Calculations on beryllium in place of an tantalum atom in amorphous Ru<sub>37</sub>Ta<sub>37</sub>N<sub>26</sub> (mean over sites) with r2SCAN (remark: not checked against measurements; a learned potential made the glass; some hops differ from the host atom's; only 1 site gave a value; sites were chosen for an easy hop of the host's atom) yield an activation energy of the vacancy hop relative to Ta's own (barrier difference less binding) of -1.75 eV.